Compound & Case & Theory & Remark & ⁶⁷Zn quadrupole coupling constant (C_Q) [MHz] & Electric field gradient asymmetry parameter \\
\hline
amorphous-phase InGaZnO₄ & Zn atom (neighbours O at 1.90, 1.91 and 2.03 Å; H at 1.80 Å; nearest metal Ga at 3.07 Å; 1.8 Å from the defect) at an O vacancy holding one H (charge +1; as H on metal; the missing O was bonded to 1 In, 1 Ga and 1 Zn; nearest metals Zn at 1.9 Å, Ga at 2.0 Å, In at 2.2 Å, Ga at 2.6 Å and Ga at 2.9 Å) & LAK on r²SCAN geometries & such values missed their lab check; a learned potential made the glass & 19.6 & 0.83 \\